Computed values

crystal & symmetry & system & theory & remark & result \\
\hline
the reaction AlH3* → AlH2* + H* on Al/Ru-terminated RuAl(110) & - & - & r2SCAN+rVV10//rev-vdW-DF2 & this method puts whole depositions too far uphill; the slab's lower magnetic state isn't used & reaction energy (each species adsorbed separately) 0.02 eV \\
amorphous tin zinc oxide (Sn:Zn = 1:1 in atomic ratio) with interstitial hydrogen & - & sample #1, 155 atoms & r2SCAN + transition-state theory & a learned potential made the glass; the activation energy is too high, to judge by measurements on In-Ga-Zn oxides & activation energy of the defect's diffusivity (charge +1, 100 to 400 °C) 1.29 eV; log10 of the diffusivity's Arrhenius prefactor in cm²/s (charge +1, 100 to 400 °C) -1.4 \\
gaseous MnOBr2 & - & name: dibromooxomanganese & binary-encounter-Bethe (BEB) theory on G0W0 levels//ωB97X-D3(BJ) & not checked against measurements & total electron-impact ionization cross section at 100 eV 12.3 Å²; total electron-impact ionization cross section at 200 eV 9.95 Å²; total electron-impact ionization cross section at 500 eV 6.00 Å²; total electron-impact ionization cross section at 1000 eV 3.68 Å² \\
an O vacancy with added F near the interface of monoclinic HfO2(001) on amorphous SiO2 & - & 0.7 Å into the monoclinic HfO2 from interface 1 & hybrid DFT (HSE06) & one site in one model & net spin moment (charge state +1) 0.00 μB; length of the F atom's shortest bond, to Hf (charge state +1) 2.048 Å; intrinsic atomic orbital (IAO) charge of the F atom (charge state +1) -0.45 e \\
first intermediate in the aqueous cleavage of the Si-N bond of Si(OH)F2-NHSiH3 (a cluster model of silicon nitride) by F⁻ with NH4⁺ & - & 3 further explicit waters, etchant at 1 mol/L, its parts already together, associative path; at this point: adduct & B3LYP-D4/C-PCM & - & Si-N distance (bond to the leaving group) 1.734 Å \\
the reaction Al(CH3)2I* → Al(CH3)2* + I* on Al-terminated D023-ZrAl3(110) & - & - & harmonic transition-state theory on optB88-vdW//rev-vdW-DF2 & the same calculation in rev-vdW-DF2 missed its lab check on barriers & log10 of the forward rate constant in s⁻¹ (200 °C) 11.9; log10 of the forward rate constant in s⁻¹ (300 °C) 12.0; log10 of the forward rate constant in s⁻¹ (400 °C) 12.1; log10 of the backward rate constant in s⁻¹ (300 °C, per site at unit coverages) 9.4; log10 of the reaction probability per collision from the gas (300 °C) 0.0 \\
the reaction Mo(PF3)4* → Mo(PF3)3* + PF3* on Mo/N-terminated β-Mo2N(001) & - & - & r2SCAN+rVV10//rev-vdW-DF2 & this method puts whole depositions too far uphill & reaction energy (each species adsorbed separately) 0.03 eV \\
surface-fluorinated bixbyite In$_{2}$O$_{3}$(111) (F coverage: 3.4 atoms/nm²) & - & ligand transfer F* + SiCl2(CH3)2 → Cl* + SiFCl(CH3)2, which hands Cl to a top In atom (originally bonded to 3 O and 3 F), periodic surface cell, 1.78 nm² in area & r2SCAN+rVV10 & this method missed its lab check on barriers; a more strongly bound state lies off this path; the reagent may bind far more strongly at the surface's O & overall barrier (largest rise from any state to a later one, desorption included) 0.78 eV \\
HfF4(-111) & - & reaction Hf* + 4 F* + Hhfac(g) → Hf vacancy + HfF3(hfac)(g) + HF(g) at a top Hf atom (originally bonded to 6 F), 1.78 nm² cell & ωB97M-V//r2SCAN+rVV10 & r2SCAN+rVV10 missed its lab check on which materials etch & overall reaction energy per atom removed 2.77 eV \\
W/o-Hf$_{0.5}$Zr$_{0.5}$O$_{2}$/W stack in short circuit ((001)-oriented Pca2_1 film, (110)-oriented metal) & - & thickness 8 cation layers, ordered alloy, bcc-W strained to the film's in-plane lattice, single domain, abrupt interfaces, cubic fluorite as the polarization reference, top interface enriched by 1/2 N per outermost cation, polarization pointing up & r2SCAN+rVV10 & not checked against measurements & out-of-plane electric field in the film (negative if it opposes the polarization) 2.3 MV/cm \\
interstitial H beneath the N-terminated (10$\bar{1}$1) surface of ε-TaN & - & H adlayer at 9.5 at./nm² (8 at./cell), most weakly held atom buried at its energetically preferred site 2.15–4.3 Å down, rest of the layer still on the surface & rev-vdW-DF2 & - & height of H above the clean surface's top atoms -3.95 Å; distance from H to the nearest Ta 1.94 Å; distance from H to the nearest N 2.31 Å; distance from H to the nearest other H of the layer 4.40 Å; Bader charge of H -0.47 e \\
β-silicon nitride & P6$_{3}$/m, No. 176 & Ta$_{i}$ center, μ$_{tot}$(q = 0) = 1 μB, μ$_{tot}$(q = -1) = 0 μB, q = -1 in a metastable atomic configuration & hybrid DFT (HSE06) & one charge is never the lowest (negative U); such values missed their lab check & relaxation energy (charge 0, from the geometry of charge -1) 0.48 eV; Huang Rhys factor (charge 0, from the geometry of charge -1) 5.9; effective phonon energy (charge 0, along the 0/-1 configuration coordinate) 63 meV; relaxation energy (charge -1, from the geometry of charge 0) 0.45 eV; Huang Rhys factor (charge -1, from the geometry of charge 0) 5.7; effective phonon energy (charge -1, along the 0/-1 configuration coordinate) 60 meV \\
bare (111)-oriented copper surface & - & Cl atom (in ClO2W; bonded to W) of reacted WO2Cl2 (split into ClO2W (on Cu) and Cl (on Cu)), adsorbed at a surface density of 1.14 × 10¹⁴ per cm² & r2SCAN on r2SCAN+rVV10 geometries & other products may be lower & Bader charge of Cl (ground state) -0.52 e; Bader charge of Cl (with the core hole, counting its charge) 0.03 e; adsorbate's gain of Bader electrons with the core hole (which overstates the charge transfer) 0.81 \\
isolated Sn adatom on the bare ZrN(100) surface & - & - & r2SCAN+rVV10 & the program warned about an electronic state & distance to the nearest Zr atom (at the easiest hop's saddle) 2.93 Å; height above the clean surface's outermost atom (at the easiest hop's saddle) 2.36 Å; Bader charge (at the easiest hop's saddle) -0.45 e; magnitude of its Hirshfeld spin moment (at the easiest hop's saddle) 0.26 μB \\
amorphous In-Ga oxide (In:Ga = 1:5) & - & O atom (bonded to 3 Ga; 2.81 Å from the defect) at an O vacancy (charge 0; the missing O was bonded to 2 In and 2 Ga; nearest metals Ga at 1.0 Å, Ga at 2.2 Å, In at 2.2 Å, In at 2.8 Å and Ga at 3.2 Å) & HSE06 on r2SCAN geometries & such values missed their lab check; a learned potential made the glass & quadrupole coupling C_Q of ¹⁷O 6.87 MHz \\
alpha-aluminum oxide & R$\bar{3}$c, No. 167 & Zn$_{Al}$-H$_{i}$ associate, charge +2, spin 1, about C1 symmetry, nucleus: Al with 6 O at 1.83 to 2.02 Å, 2.0 Å from the atom with the most spin & PBEsol on HSE06 geometries & the isotropic part lacks core polarization & isotropic ²⁷Al hyperfine coupling a -11.1 MHz; axial ²⁷Al hyperfine coupling b (A∥ = a + 2b) -0.32 MHz \\